Crystal & System & Method & In-O distance at the transition state (a bond that the reaction forms) [Å] & In-C distance at the transition state (a bond that the reaction breaks) [Å] & Lower bound on the transition state's imaginary frequency [cm-1] \\
\hline
hydroxylated bixbyite In₂O₃(111) surface with a bridging OH density of 3.4 nm⁻² & reaction O-InMe2* + OH → O-InMe(OH)* + Me (ligand's substitution by a radical; following O-H* + InMe3 → O-InMe2* + CH4; the grafted In is bonded to one O and one OH of the surface), lateral cell area of 1.78 nm² & r2SCAN+rVV10 & 2.05 & 2.32 & 83 \\